Computed values

At the PBE level, Hf2S (P63/mmc) shows a cell volume per atom of 19.5 Å^3/atom. At the PBEsol level, the N2 Ta1 W1(11-20) surface (P-6m2) (8.7 Å film) shows a surface energy σ of 2.42 J/m². Measurements on HgS (P3121) find a formation enthalpy of -58.2 kJ/mol (298 K, red form). According to PBEsol+D3(BJ), wurtzite HgS (P63mc) (remark: doubtful: it includes the strain energy of another functional's geometry) has a formation energy per atom of -0.25 eV/atom. At the PBEsol level, the O4 Sn1 Ti1(010) surface (Cmmm) (13.3 Å film) shows a mean nearest-neighbor separation of 1.961 angstrom, a z_max − z_min of the slab's atomic positions of 12.54 angstrom and a closest atom–atom distance of 1.847 angstrom.